| compound | symmetry | system | theory | remark | result |
|---|---|---|---|---|---|
| gas-phase dissociative ionization e⁻ + Ni(C2Me2)(CO)3 → Ni(CO)3⁺ + MeC≡CMe + 2 e⁻ | - | C2Me2: 2-butyne | PBE0-D3(BJ)//ωB97X-D3(BJ) | not checked against measurements; the double hybrid and the other functionals disagree | thermochemical onset at 0 K 8.43 eV |
| single Zr adatom on freestanding single-layer h-BN with an N-centred tetravacancy (central N and its three neighbours removed) | - | - | RPBE on r²SCAN+rVV10 geometries | the same calculation in r2SCAN+rVV10 missed its lab check | −ΔE_ads at the most stable site, relative to the free atom 12.32 eV; most favorable site energy, adatom on the perfect sheet as reference -11.85 eV |
| amorphous InGaZnO_x (In/Ga/Zn molar ratio 2/2/1) | - | Ga atom (bonded to 5 O; to 4 O without the defect; 2.38 Å from the defect) at interstitial H (charge -1; as a hydroxyl; nearest metals Ga at 2.4 Å, In at 2.6 Å, In at 2.7 Å, In at 3.2 Å and In at 3.2 Å) | LAK on r²SCAN geometries | such values missed their lab check; a learned potential made the glass; metals trap two of the electrons, and in HSE06 such forms are almost never as stable as charge +1; includes a lasting rearrangement of the glass; the sign means little, as η is near 1 | NQCC C_Q for Ga-71 -11.5 MHz |
| S at the Σ17 (410)[001] symmetric tilt grain boundary in fcc Cu | - | one solute atom per 0.79 nm² | DFT (PBEsol) | only its sign in r2SCAN was checked against measurements | ΔW_sep per solute atom (Rice-Wang), solute at the most stable site of either fracture surface, negative for embrittlement -1.64 eV |
| Pt3Bi2Se2 | I2_13 | r2SCAN structure | PBEsol + Boltzmann transport with a constant mean free path | the same calculation in r2SCAN missed its lab check | ordinary low-field Hall coefficient R_H at 295 K (negative for electrons) 2.31 ×10⁻¹⁰ m³/C |
| isolated neutral La–Ir atom pair | - | lowest electronic state found, positive if the Ir end is positive | scalar-relativistic r²SCAN | - | dipole moment at R = 0.4 Å -4.02 D; dipole moment at R = 0.45 Å -3.60 D; dipole moment at R = 0.5 Å -1.68 D; dipole moment at R = 0.6 Å -4.14 D; dipole moment at R = 0.7 Å -3.43 D; dipole moment at R = 0.8 Å -0.14 D |
| Si-Si bond cleavage in Si(SiH3)(OH)F-SiH3 (a cluster model of silicon) by OH⁻ in aqueous solution | - | 3 further explicit waters, etchant at 1 mol/L, associative path | r²SCAN-D4/SMD//B3LYP-D4 | this method missed its lab check; the change with temperature is unreliable | log₁₀(k_TST/s⁻¹) per bond (80 °C, [etchant] = 1 M) 6.8 |
| clean c-TaN(100) with a distorted structure | - | C atom (in C4F2; bonded to F and 2 C) of reacted hexafluorobutadiene (split into C4F2 (on N and Ta) and 4 × F (on Ta)), coverage 0.65 per nm² | RPBE ΔSCF on r²SCAN+rVV10 geometries | not checked against measurements; the thin slab distorts; the surface is metastable, as it has a lower form; the slab is probably too thin, so it may be 0.4 eV off; other products may be lower | core-level C 1s binding-energy shift (relative to C bonded to 2 C and F in gaseous C4F6, after adding the adsorbate-free surface's work function) -4.68 eV |